rev-vdW-DF2 gives CoCl2(ads) on CoSi2(111) with Si termination a shortest Co–Si bond length between adsorbate and surface of 2.33 Å, a shortest bond between an Co atom of the adsorbate and an Co atom of the surface of 2.58 Å, a shortest Cl–Si bond length between adsorbate and surface of 2.22 Å and a r_max(Co–Cl), adsorbate-internal bonds of 2.36 Å.